DFT results

the reaction CH2C(C)CH* → CH2CC* + CH* on Ru(10-11) / r2SCAN+rVV10//rev-vdW-DF2 (remark: not checked against measurements) / energy of reaction with all species adsorbed separately -0.95 eV